Q: What does DFT (r2SCAN) give for YbCu2Ge2 in #139?
A: The formation enthalpy is -0.48 eV per atom.

Task: estimate the hybrid DFT (HSE06) result for K2Cr(CO3)(PO4) in #11.
Answer: maximum absolute local magnetic moment on Cr (atomic-sphere integration) 2.49 Bohr magnetons

Task: estimate the DFT (r2SCAN) result for CuSe2 in Pnnm.
Answer: wavelength of the dip in reflectivity 660 nm and reflectivity at the dip 27 %

Task: estimate the r2SCAN+U+rVV10 result for Tl3Co2Cl8 in #12.
Answer: D(E_F) 0.37 per eV per atom

Q: What does DFT (r2SCAN) give for BaRu2C2 in #70?
A: The average Bader charge of Ba is 1.22 e, the average Bader charge of Ru is 0.36 e and the average Bader charge of C is -0.97 e.

Task: estimate the DFT (r2SCAN) result for MnCo2 in #164.
Answer: net magnetization 2.41 μB/atom

Q: What does r2SCAN+rVV10 give for C11H11NO5Zn in #2?
A: The EFG V_zz (N) is -6.86 ×10²¹ V/m², the nitrogen electric field gradient (EFG) asymmetry parameter is 0.09, the magnitude of C_Q(N) is 3.39 MHz, the highest ν_NQR(N) is 2.62 MHz, the EFG V_zz (Zn) is 5.69 ×10²¹ V/m² and the zinc electric field gradient (EFG) asymmetry parameter is 0.14.

Q: What does r2SCAN+U give for Co3Pa(BO3)4 in #5?
A: The average Bader charge of Co is 1.59 e, the average Bader charge of Pa is 3.05 e, the average Bader charge of B is 2.42 e and the average Bader charge of O is -1.46 e.

Task: estimate the DFT (r2SCAN) result for RbSrGaF6 in #149.
Answer: F 2p electron count per atom (filled states) 5.7 and VBM-referenced center of mass of the occupied F 2p partial DOS -0.89 eV

Q: What does hybrid DFT (HSE06) give for inverse spinel Mg2SnO4 in #74?
A: The theoretical band gap E_g is 4.48 eV.

Task: estimate the DFT (r2SCAN) result for Au4Zn3 in #148.
Answer: Au 5d partial density of states at the Fermi level per eV per Au atom 0.058 and Zn 3d partial density of states at the Fermi level per eV per Zn atom 0.005

Q: What does DFT (r2SCAN) give for Na3MoO4Cl in P4/nmm?
A: The Pugh's ratio B/G is 1.67, the longitudinal speed of sound is 4.89 km/s, the shear wave velocity is 2.82 km/s, the average sound velocity is 3.13 km/s, the Debye temperature (Θ_D) is 367 K and the amorphous limit of the lattice thermal conductivity is 0.91 W/m·K.

Q: What does DFT (r2SCAN) give for KNaLiPS4 in #82?
A: The CBM effective mass is 0.84 m_0.

Q: What does DFT (r2SCAN) give for Sr2CaAu2 in #127?
A: The B_0 is 38 GPa.

Task: estimate the DFT (r2SCAN) result for SrPuO3 in #62.
Answer: volume 15.7 Å^3/atom

Task: estimate the r2SCAN+U result for BaMgVF7 in #14.
Answer: C46 -8.5 GPa

Task: estimate the r2SCAN+rVV10 result for CsNaOsCl6 in #5.
Answer: formation enthalpy -1.37 eV per atom

Q: What does DFT (r2SCAN) give for Sr2IrPdGa4 in #38?
A: The interband contribution to ε_2 at 0.5 eV is 51, the interband contribution to ε_2 at 0.75 eV is 42, the interband contribution to ε_2 at 1 eV is 31, the interband contribution to ε_2 at 1.25 eV is 27, the interband contribution to ε_2 at 1.5 eV is 22 and the interband contribution to ε_2 at 2 eV is 11.

Task: estimate the DFT (r2SCAN) result for Hf3Cu2Zn7 in #166.
Answer: net magnetization 0.18 μB/atom

Task: estimate the DFT (r2SCAN) result for Sr5Ta5O17 in #58.
Answer: DOS(E_F) (with SOC) 0.09 per eV per atom

Task: estimate the r2SCAN + spin-orbit coupling result for CsTi2(PO3F)2(PO4)F2 in #13.
Answer: hole-band spin splitting 0.00 meV, linear-in-k valence-band spin-splitting parameter 0.00 eV Å, conduction-band spin splitting Δ_c 0.00 meV and conduction band spin splitting parameter α_c 0.00 eV Å

Q: What does DFT (r2SCAN) give for Y2ScCu3 in #123?
A: The formation enthalpy is -0.23 eV per atom.

Task: estimate the DFT (r2SCAN) result for SrMgIn in P4/nmm.
Answer: Sr 4d partial density of states at the Fermi level per eV per Sr atom 0.48, In 5s partial density of states at the Fermi level per eV per In atom 0.023 and In 5p partial density of states at the Fermi level per eV per In atom 1.03

Q: What does DFT (r2SCAN) give for Mg5CrSe6 in #12?
A: The n-type DOS effective mass is 4.1 m_0, the effective DOS N_c (T = 300 K) is 2.1e+20 cm⁻³, the energy separation to the next conduction band of the same spin is 0.82 eV, the effective hole mass is 1.5 m_0, the m*_DOS,h is 2.7 m_0 and the effective density of states in the valence band at 300 K is 1.1e+20 cm⁻³.